Computed values

1. AlN(0001) with 0.75 F per top-layer Al atom, surface Al atom (bonded to 3 N, and to C and Zn of the adsorbate; 1.7 Å below the adsorbate-free surface's top heavy atom; one of 2 alike) beside intact adsorbed ZnEt2, 1.00 nm⁻² coverage: r2SCAN ΔSCF on r2SCAN+rVV10 geometries (remark: its lab check passed, but had no case like this; the slab has an unscreened polarization field; at best metastable, as a reacted form is lower; a bond of the surface opens) relaxation contribution to the Al 2p3/2 chemical shift with respect to the substrate peak -0.01 eV